Simulation summary

Compound	Space group	Method	Result
Ti2CoAl3	P6_3/mmc	r²SCAN	spontaneous magnetization 0.36 T; spin polarisation P(E_F) 8 %
CrMn2Rh	P4/mmm	r²SCAN	spontaneous magnetization 0.97 T; spin polarisation P(E_F) 37 %
Sr3AuGa	C2/m	r²SCAN	spontaneous magnetization 0.021 T; spin polarisation P(E_F) 11 %
La4Sn2O	P2_1/m	r²SCAN	spontaneous magnetization 0.10 T; spin polarisation P(E_F) 47 %
FrPuF6	R-3	r2SCAN+U	spontaneous magnetization 0.22 T
C16H20Cl2CuN4O10	P-1	r2SCAN+rVV10	spontaneous magnetization 0.024 T
Ba8Au2S	C2/m	r²SCAN	spontaneous magnetization 0.037 T; spin polarisation P(E_F) 7 %
HfNiRuAl	F-43m	r²SCAN	spontaneous magnetization 0.10 T; spin polarisation P(E_F) -19 %